monoclinic hafnium oxide in P2_1/c, no. 14, niobium-nitrogen pair (Nb(Hf)–N(i)) by DFT-HSE06 (remark: Nb_Hf–N_i can rearrange into a lower defect) → transition level ε(4+/3+) measured from the VBM 1.30 eV, transition level ε(4+/3+) measured down from the CBM 4.38 eV, transition level ε(3+/2+) measured from the VBM 1.58 eV, transition level ε(3+/2+) measured down from the CBM 4.10 eV, transition level ε(2+/0) measured from the VBM 2.21 eV, transition level ε(2+/0) measured down from the CBM 3.47 eV
Ba6TeSe2S3(71-2) in C2/m, no. 12, terminated by Ba4TeSeS2 (out of Ba6TeSe2S3) over Ba6TeSe2S3, from the bulk band edges by r²SCAN+rVV10 → electron affinity χ 2.4 eV